Computed values

Formula  Symmetry  Functional  Remark  ΔE_mix vs. Pm TaWSe₃Te and Pm TaWSe₃S [meV atom⁻¹]
ordered TaWSe₃Te₀.₅S₀.₅  Cm, no. 8  DFT-LDA  doubtful: it includes the strain energy of another functional's geometry  0.020